Within r2SCAN meta-GGA, PbRu(PO4)2 [C2/m] is found to have an absolute value of the spin moment μ_S at the Ru site (SOC included) of 1.09 μ_B.